Calculated properties

Task: estimate the HSE06 result for Tc on Mg's site in MgO in Fm-3m (charge +1, spin 1, about D4h symmetry, nucleus: Tc with 6 O at 2.05 to 2.12 Å, part of the defect and with the most spin) (remark: transition-metal guests' couplings missed their lab check; the orbital term is left out, and may be large).
Answer: principal ⁹⁹Tc hyperfine value (smallest in size) -210 MHz, principal ⁹⁹Tc hyperfine value (middle in size) -421 MHz, principal ⁹⁹Tc hyperfine value (largest in size) -421 MHz and core-polarization part of the isotropic ⁹⁹Tc hyperfine coupling -74.9 MHz